Simulation summary

crystal, space group, case, method, result
Ga2AlNP2, I-4m2, "(100) surface, 3.6 Å film", AM05, electron affinity (EA) 3.87 eV
cubic ZrCoNiSn, #216, "(110) slab, 11.0 Å slab", DFT-r2SCAN, nearest-neighbor distance averaged over all atoms 2.596 Å; vertical distance between the film's topmost and bottommost nuclei 9.019 Å; shortest interatomic distance 2.501 Å